First-principles data

trigonal ordered GeS0.6Se1.4 (P3m1), on the lattice of Sn5S3Se7; DFT (LDA); density of states within about 0.4 eV of the Fermi level 0.408 states/eV per atom
tetragonal ordered Mg0.5Zn0.5O (P-4m2), -2% biaxial strain in the (001) plane; SevenNet-l3i5+D3(BJ) (machine-learned potential); volume 11.9 Å³ per atom
monoclinic ordered Ge0.25Si0.75 (Cm), +0.5% uniaxial strain along [100]; SevenNet-l3i5 (machine-learned potential); volume 21.2 Å³ per atom
trigonal sodium manganese gallium fluoride NaMnGaF6 (P-31c); PBE+U; net magnetic moment 0.56 μB per atom